Simulation summary

amorphous SiO₂ film surface with an areal OH density of 4.1/nm², reaction O-H* + MoOF4 → O-MoF4(OH)*, 1.45 nm² cell
functional: HSE06-D3(BJ)//r2SCAN+rVV10
remark: r2SCAN+rVV10 missed its lab check on barriers; one patch of a glass that a learned potential made; the slab has a lower form
ETS − EIS, with the adsorbed state as initial state (IS): 0.83 eV
ETS relative to the separated reactants: -0.16 eV

Si(100) 2×1 with both atoms of every dimer bearing one H, etch step (*Ge)(*Si)(*SiH)SiF + HF(g) → (*Ge)(*SiH)SiF2 + *SiH (HF breaking the Si-Si back bond; Ge in place of one of the site's Si neighbours), 1.18 nm² cell
functional: r2SCAN+rVV10
remark: this method missed its lab check on barriers
forward activation barrier starting from the adsorbed reactant: 1.56 eV
transition state energy with respect to the separated reactants: 1.18 eV
barrier height for the reverse reaction: 2.08 eV

amorphous HfO₂ film surface with an areal OH density of 6.7/nm², reaction O-H* + Ru(dmpd)2 → O-Ru(dmpd)* + Hdmpd (Ru(dmpd)2 = bis(2,4-dimethylpentadienyl)ruthenium), 1.19 nm² cell
functional: ωB97M-V//r2SCAN+rVV10
remark: r2SCAN+rVV10 missed its lab check on barriers; an approximate top, which may be no true saddle; one patch of a glass that a learned potential made; the saddle may be that of another motion
ETS − EIS, with the adsorbed state as initial state (IS): 1.64 eV
ETS relative to the separated reactants: 0.00 eV

clean TiN(100), reaction [C4H7O]* + Ru(tmm)(CO)3 → [C4H7O]Ru(tmm)(CO)2* + CO (Ru(tmm)(CO)3 = tricarbonyl(trimethylenemethane)ruthenium) at a full inhibitor layer of butanal (bound by butanal → C4H7O* + ½ H2; 5.6 per nm²), 1.78 nm² cell
functional: r2SCAN+rVV10
remark: not checked against measurements; an unconfirmed saddle; its electronic state is in doubt
ETS − EIS, with the adsorbed state as initial state (IS): 2.92 eV

hydroxylated hexagonal La2O3(0001), with 10.0 OH per nm², etch step *La + *OH + HBr(g) → *La-Br + H2O(g) (HBr turning OH into H2O), 1.20 nm² cell
functional: rev-vdW-DF2//r2SCAN+rVV10
remark: not checked against measurements; a higher saddle may lie on the way; a lower path may exist; the saddle covers only a later part of the step; the saddle may be that of another motion; the surface has many forms, and lower ones may exist; the surface is metastable, as it has a lower form
barrier height measured from the initial state of the reaction path: 0.70 eV
transition state energy with respect to the separated reactants: -1.37 eV

otherwise clean Si₀.₅Ge₀.₅(001)-(2×1) coherently strained to Si (−2.0% strain), reaction Cl* + H* → HCl(g) (recombinative desorption) at neighbouring atoms of two dimers in one row (Si-Cl and Si-H), 2.36 nm² cell
functional: r2SCAN+rVV10
remark: this method missed its lab check on barriers; one random arrangement of the alloy; the saddle may be that of another motion
activation energy Ea: 2.31 eV
Ea,rev (from adsorbed products): 0.07 eV
effective energy barrier including the desorption step (largest climb from any state to any later state): 2.65 eV

a-Si₃N₄, reaction Si-N + H2S → Si-SH + H-N of one molecule with one Si-N bond, at one 1.82 Å bond picked for a low transition state, with the attacked Si bonded to 4 N, and the leaving N to 3 Si at angles of 90° and 134° to the bond
functional: PBE0-D3(BJ) on r2SCAN+rVV10 geometries
remark: barely checked against measurements; a learned potential made the glass; other bonds change too; probably about 0.2 eV too low, to judge by coupled cluster on molecules; the highest of 2 saddles; the molecule is no longer intact at the start
activation energy relative to the molecule's lowest-energy state next to the bond: 0.44 eV

amorphous Al2O3 with 7.2 OH per nm², reaction O-H* + Hf(MeCp)2Me2 → O-Hf(MeCp)2Me* + CH4 (Hf(MeCp)2Me2 = dimethylbis(methylcyclopentadienyl)hafnium), 2.22 nm² cell
functional: HSE06-D3(BJ)//r2SCAN+rVV10
remark: r2SCAN+rVV10 missed its lab check on barriers; includes a surface proton's move; one patch of a glass that a learned potential made; the slab has a lower form
ETS − EIS, with the adsorbed state as initial state (IS): 0.40 eV

Mo(110) at a terrace loading of 5.4 Cl/nm², etch step *MoCl4 + *Cl → MoCl5(g) (the Mo is an adatom, and takes Cl from the terrace), 1.12 nm² cell
functional: r2SCAN+rVV10
remark: not checked against measurements
energy barrier: 0.84 eV
reverse activation barrier relative to the adsorbed products: 0.57 eV

dimer-reconstructed clean (100) surface of germanium, p(2×2) with buckled dimers, etch step (*Ge)2(*GeCl)GeCl → (*Ge)2GeCl2 + *Ge (Cl moving from its neighbour; once the site has reacted with 1 Cl2), 1.28 nm² cell
functional: RPBE//r2SCAN+rVV10
remark: r2SCAN+rVV10 missed its lab check on barriers
energy barrier: 1.47 eV

hydrogen-terminated 4H-SiC(0001) surface with one H bonded to each topmost Si, reaction Si-H* + MoOCl4 → Si-Cl* + MoHOCl3, 0.98 nm² cell
functional: optB88-vdW//r2SCAN+rVV10
remark: r2SCAN+rVV10 missed its lab check on barriers; an electron probably moves on adsorption; on the hexagonally stacked one of this polytype's two terraces
ETS − EIS, with the adsorbed state as initial state (IS): 1.86 eV